Task: estimate the DFT (r2SCAN) result for an As dangling bond with three Ga back bonds close to the interface of HfO₂ on (110) GaAs (1.3 Å into the GaAs from interface 1, the upper (110) face of GaAs against HfO2, total charge 0, reaction: As• + HF → As-F + H) (remark: one path at one site in one model; the released atom ends up bonded, not free; an end point may not be fully relaxed; may include a change elsewhere in the stack; more than one step, with one saddle converged; not checked against measurements).
Answer: energy of the transition state relative to the neutral passivated site alone and a free H atom -0.19 eV